Calculated properties

| Formula | Space group | Case | Method | Remark | Result |
|---|---|---|---|---|---|
| W3Pd2 | I4/mmm | +3% biaxial strain in the (110) plane, other dimensions held | hybrid DFT (HSE06) | - | density of electronic states g(E) within roughly 0.2 eV on either side of the Fermi level 0.592 states/eV per atom; strain energy per atom 45.56 meV per atom; average in-plane stress (tensile positive) 14.84 GPa |
| Ir3GaC | Pm-3m | - | r²SCAN+rVV10 | - | density of electronic states g(E) within roughly 0.2 eV on either side of the Fermi level 0.694 states/eV per atom |
| Fe3Ge2 | R-3m | spins parallel | hybrid DFT (HSE06) | - | density of electronic states g(E) within roughly 0.2 eV on either side of the Fermi level 0.293 states/eV per atom; spin polarization near EF -13.62 %; maximum local spin moment 2.758 Bohr magnetons |
| ScCu2Zn | P4/mmm | - | DFT (r2SCAN) | - | density of electronic states g(E) within roughly 0.2 eV on either side of the Fermi level 0.463 states/eV per atom; ⟨vF⟩ 5.970 10⁵ m/s; Voigt–Reuss–Hill shear modulus 42.59 GPa; Hill-averaged Young's modulus 113.0 GPa; single-crystal elastic constant C11 131.7 GPa; single-crystal elastic constant C12 91.68 GPa |
| C15 uranium dialuminide | - | +3% uniaxial strain along [001], other dimensions held | DFT (r2SCAN) | - | density of electronic states g(E) within roughly 0.2 eV on either side of the Fermi level 1.463 states/eV per atom; spin polarization near EF 64.37 %; maximum local spin moment 2.577 Bohr magnetons; strain energy per atom 9.344 meV per atom; uniaxial stress (tension positive) 5.145 GPa |
| FeNi4Zn2Sn | P4/mmm | - | DFT (LDA) | not the ground state | density of electronic states g(E) within roughly 0.2 eV on either side of the Fermi level 0.740 states/eV per atom; spin polarization near EF -42.53 %; Voigt–Reuss–Hill shear modulus 39.22 GPa; Hill-averaged Young's modulus 110.0 GPa; single-crystal elastic constant C11 285.4 GPa; single-crystal elastic constant C12 91.27 GPa |
| RuCoCuAl | P4mm | +4.5% shear strain between [001] and [110] | rev-vdW-DF2 | - | density of electronic states g(E) within roughly 0.2 eV on either side of the Fermi level 1.219 states/eV per atom; ⟨vF⟩ 2.532 10⁵ m/s; spin polarization near EF -35.75 %; maximum local spin moment 0.966 Bohr magnetons |
| ZrRhGa | P-6m2 | - | DFT (r2SCAN) | - | density of electronic states g(E) within roughly 0.2 eV on either side of the Fermi level 0.631 states/eV per atom; ⟨vF⟩ 4.803 10⁵ m/s; Voigt–Reuss–Hill shear modulus 49.67 GPa; Hill-averaged Young's modulus 134.9 GPa; ΔE (vs. P-62m phase) 103.9 meV per atom; Poisson's ratio (Hill) 0.358 |
| MoAu2 | Immm | on the lattice of MoPd2 | hybrid DFT (HSE06) | - | density of electronic states g(E) within roughly 0.2 eV on either side of the Fermi level 0.800 states/eV per atom; ⟨vF⟩ 3.867 10⁵ m/s |
| WGa8 | I4/mmm | - | DFT (r2SCAN) | - | density of electronic states g(E) within roughly 0.2 eV on either side of the Fermi level 0.457 states/eV per atom |
| Ta2WB6 | R-3m | +2% uniaxial strain along [11-20] | DFT (r2SCAN) | - | density of electronic states g(E) within roughly 0.2 eV on either side of the Fermi level 0.364 states/eV per atom; strain energy per atom 5.364 meV per atom; uniaxial stress (tension positive) 9.145 GPa |
| ordered Ba0.5Ca0.5Rh2In | P2/m | - | DFT (r2SCAN) | - | density of electronic states g(E) within roughly 0.2 eV on either side of the Fermi level 0.705 states/eV per atom |
| Ti2Mo5 | R-3m | - | MS0 | - | density of electronic states g(E) within roughly 0.2 eV on either side of the Fermi level 0.752 states/eV per atom |
| LaMnIn5 | P4/mmm | +0.5% biaxial strain in the (100) plane | DFT-PBEsol | - | density of electronic states g(E) within roughly 0.2 eV on either side of the Fermi level 0.629 states/eV per atom; spin polarization near EF -28.97 %; maximum local spin moment 2.859 Bohr magnetons; strain energy per atom 0.288 meV per atom; average in-plane stress (tensile positive) 0.655 GPa |
| Sc2Rh4Ag2B | I4/mmm | - | r²SCAN+SOC | - | density of electronic states g(E) within roughly 0.2 eV on either side of the Fermi level 0.270 states/eV per atom |
| beta-strontium disilicide | - | - | HSEsol | - | density of electronic states g(E) within roughly 0.2 eV on either side of the Fermi level 0.259 states/eV per atom |
| Mn3CuAl4 | Pmmm | -2.4% biaxial strain in the (001) plane | DFT (r2SCAN) | - | density of electronic states g(E) within roughly 0.2 eV on either side of the Fermi level 0.504 states/eV per atom; spin polarization near EF -40.32 %; maximum local spin moment 2.424 Bohr magnetons |
| CdCu8 | I4/mmm | - | MS-B86bl | - | density of electronic states g(E) within roughly 0.2 eV on either side of the Fermi level 0.300 states/eV per atom |
| Pt2Si | I4/mmm | - | DFT-PBEsol | - | density of electronic states g(E) within roughly 0.2 eV on either side of the Fermi level 0.249 states/eV per atom; ⟨vF⟩ 10.48 10⁵ m/s |
| ScGe2 (scandium digermanide) | Cmcm | -2.4% biaxial strain in the (001) plane | DFT-PBEsol | - | density of electronic states g(E) within roughly 0.2 eV on either side of the Fermi level 0.365 states/eV per atom; strain energy per atom 11.42 meV per atom; average in-plane stress (tensile positive) -4.450 GPa |
| V3In | Cmcm | - | HISS+SOC | - | density of electronic states g(E) within roughly 0.2 eV on either side of the Fermi level 0.278 states/eV per atom |
| Ge3Si4C3 | Cm | at 12 GPa | r²SCAN+rVV10 | doubtful: the k-mesh, or the interpolation on it, may be too coarse | density of electronic states g(E) within roughly 0.2 eV on either side of the Fermi level 0.117 states/eV per atom |
| V2TiSi2C5 | P3m1 | +0.5% biaxial strain in the (0001) plane | DFT (LDA) | doubtful: the average over energy may be far from the value at the Fermi level itself, and can even change the other way | density of electronic states g(E) within roughly 0.2 eV on either side of the Fermi level 0.485 states/eV per atom |
| HfZrIr2Co2In2 | P-4m2 | -2.4% biaxial strain in the (001) plane | hybrid DFT (HSE06) | - | density of electronic states g(E) within roughly 0.2 eV on either side of the Fermi level 0.251 states/eV per atom; spin polarization near EF 85.43 %; maximum local spin moment 1.620 Bohr magnetons |